Simulation summary

[PBE] tetragonal MnAu2 in I4/mmm, tetragonal, neutral Au monovacancy, 27 atoms per supercell: mean outward shift of the defect site's first shell of neighbours = -0.066 Å, largest shift of a host atom = 0.150 Å
[r2SCAN] orthorhombic Ba2Ge in Pnma, orthorhombic, Sr-on-Ba substitution (4-fold site), doped with 6.25% strontium: lattice constant a = 8.487 Å, lattice constant b = 5.416 Å, lattice constant c = 10.08 Å, mean distance from the doped site to its 4 nearest neighbours = 3.286 Å, change in volume per atom = -0.822 %
[PBEsol] trigonal GeSi2C2Sn in P3m1, trigonal, neutral Sn monovacancy, 24-atom simulation cell, with respect to the elemental phases: defect formation energy = 3.90 eV
[SCAN] Au5InSn6 in C2/m: density of states within about 0.4 eV of the Fermi level = 0.375 states/eV per atom